First-principles data

rev-vdW-DF2 gives MoZrV2Se8 (space group P2/m) (under 1 GPa) a volume per atom of 20.4 Å3/atom.

DFT (r2SCAN) gives YMnFeGe2 (space group I-4m2) (+1.5% (001) biaxial strain) (remark: doubtful) a volume per atom of 17.6 Å3/atom.

vdW-DF3-opt1 predicts that Nb2WRu4Co (space group C2/m) has a volume per atom of 14.3 Å3/atom.

BLYP gives MgLaIrGe2 (space group I-4m2) (uniaxially strained by +3.6% along [001]) a volume per atom of 21.4 Å3/atom.

SevenNet-0 (machine-learned potential) predicts that Sc4BSb2 (space group I4/mmm) (-1% (100) biaxial strain) has a volume per atom of 21.5 Å3/atom.

PET-OMat-S (machine-learned potential) predicts that YPt2Ge2 (space group P4/nmm) has a volume per atom of 18.7 Å3/atom.

PET-OMat-S (machine-learned potential) predicts that Nb2RuAg3 (space group P63/mmc) has a volume per atom of 17.5 Å3/atom.

PET-OMat-S+D3(BJ) (machine-learned potential) gives AgZnCdTlS4 (space group Aem2) a volume per atom of 23.7 Å3/atom.